interstitial H near the interface of amorphous Al2O3 on monolayer WSe2, 0.4 Å into the monolayer WSe2 from interface 2, bonded to 1 O at charge +1, bonded to 1 Al at charge -1; HSE06+D3(BJ) (remark: one site in one model; one charge is only metastable; a charge may be bound only by the small cell; its depth differs with its charge; this method missed its lab check); (+1/0) charge transition level above the VBM of monolayer WSe$_{2}$ 2.48 eV; thermodynamic (+1/0) charge-state transition level below the CB minimum of single-layer WSe$_{2}$ -0.73 eV; thermodynamic charge-state transition energy (+1/0) measured from the valence band top of amorphous Al$_{2}$O$_{3}$ 4.68 eV; CTL (+1/0) depth below the a-Al$_{2}$O$_{3}$ CBM 0.76 eV